Compound; System; Theory; Remark; Result
glassy titanium lead oxide (Ti0.83Pb0.17O1.83); -; r2SCAN+rVV10; a learned potential made the glass; "density 4.896 g/cm³; Young's modulus 94.395 GPa; mean coordination of the cations 5.790; mean bond length 2.078 Å; formation energy -3.072 eV/atom"
glassy GeSbSe2; -; r2SCAN+rVV10; a learned potential made the glass; "harmonic heat capacity (500 K) 0.279 J/(g K); harmonic heat capacity (600 K) 0.280 J/(g K)"
amorphous Ti44Si29Ta27 oxide; -; r2SCAN+rVV10; a learned potential made the glass; "density 4.541 g/cm³; Young's modulus 88.909 GPa; mean coordination of the cations 4.984; mean bond length 1.845 Å; formation energy -3.102 eV/atom"
glassy Te-Se-Ag (7 at.% Se and 6 at.% Ag, balance Te); -; r2SCAN+rVV10; a learned potential made the glass; "density 5.946 g/cm³; Young's modulus 21.373 GPa; mean coordination 2.680; mean bond length 2.845 Å; formation energy 0.107 eV/atom"
amorphous Ge37Se63; -; r2SCAN+rVV10; a learned potential made the glass; "harmonic heat capacity (100 K) 0.220 J/(g K); harmonic heat capacity (150 K) 0.265 J/(g K); harmonic heat capacity (200 K) 0.288 J/(g K); harmonic heat capacity (250 K) 0.300 J/(g K); harmonic heat capacity (300 K) 0.307 J/(g K); harmonic heat capacity (400 K) 0.315 J/(g K)"
glassy IGZO (In:Ga:Zn = 68:21:11); -; DFT (r2SCAN); a learned potential made the glass; static dielectric constant 15.164
glassy titanium tantalum oxide (Ta/(Ti+Ta) = 0.44); -; r2SCAN+rVV10; a learned potential made the glass; "harmonic heat capacity (100 K) 0.161 J/(g K); harmonic heat capacity (150 K) 0.250 J/(g K); harmonic heat capacity (200 K) 0.320 J/(g K); harmonic heat capacity (250 K) 0.373 J/(g K); harmonic heat capacity (300 K) 0.413 J/(g K); harmonic heat capacity (400 K) 0.465 J/(g K)"
glassy hafnium barium oxide (Ba/(Hf+Ba) = 0.48); -; r2SCAN+rVV10; a learned potential made the glass; "mean Born charge (Ba) 2.74 e; mean Born charge (Hf) 4.34 e; mean Born charge (O) -2.35 e"
glassy silicon titanium niobium oxide (Ti/(Si+Ti+Nb) = 0.32, Nb/(Si+Ti+Nb) = 0.31); -; r2SCAN+rVV10; "a learned potential made the glass; this method failed its lab check; its conductivities tend to be low"; Allen-Feldman thermal conductivity (600 K) 1.01 W/(m K)
glassy As-Se-Sb (39 at.% Se and 18 at.% Sb, balance As); -; r2SCAN+rVV10; a learned potential made the glass; "electronic dielectric constant 11.8; static dielectric constant 19.6"
amorphous Ga29Sn28In22Zn21 oxide; -; r2SCAN+rVV10; a learned potential made the glass; "electronic dielectric constant 4.12; static dielectric constant 13.3"
amorphous Co75Zr20P5; -; DFT (r2SCAN); "a learned potential made the glass; some cells are partly ordered"; "harmonic heat capacity (100 K) 0.231 J/(g K); harmonic heat capacity (150 K) 0.300 J/(g K); harmonic heat capacity (200 K) 0.334 J/(g K); harmonic heat capacity (250 K) 0.353 J/(g K); harmonic heat capacity (300 K) 0.363 J/(g K); harmonic heat capacity (400 K) 0.374 J/(g K)"
glassy lanthanum silicon tantalum oxide (Si/(La+Si+Ta) = 0.3, Ta/(La+Si+Ta) = 0.17); -; r2SCAN+rVV10; a learned potential made the glass; density 5.66 g/cm³
glassy Si4N2O5; O_{i}, site average; hybrid DFT (HSE06); "this method missed its lab check in oxides; a learned potential made the glass; HSE06 spreads holes too much in silica; only 3 of 6 sites gave a value"; "vertical level above valence band (charge +1 to 0) 2.96 eV; vertical level below conduction band (charge +1 to 0) 2.49 eV"
glassy Se-Te-Ge-Sb (26 at.% Te, 15 at.% Ge and 12 at.% Sb, balance Se); -; r2SCAN+rVV10; "a learned potential made the glass; this method failed its lab check; its conductivities tend to be low"; Allen-Feldman thermal conductivity (600 K) 0.135 W/(m K)
melt-quenched amorphous Co-Ta-Si (18 at.% Ta and 11 at.% Si, balance Co); -; DFT (r2SCAN); a learned potential made the glass; "harmonic heat capacity (500 K) 0.311 J/(g K); harmonic heat capacity (600 K) 0.314 J/(g K)"